DFT results

Q: What does r²SCAN give for Li<sub>2</sub>CdSiS<sub>2</sub>Se<sub>2</sub> (Cc) ((001) in-plane biaxial strain of -0.75%)?
A: The longest distance from Li to its first shell of neighbours is 2.530 Å and the strain normal to the (001) plane is 0.439 %.

Q: What does r²SCAN give for LiSc<sub>2</sub>OsO<sub>6</sub> (P2<sub>1</sub>/c) ((001) in-plane biaxial strain of +1%)?
A: The longest distance from Li to its first shell of neighbours is 2.074 Å and the strain normal to the (001) plane is -1.593 %.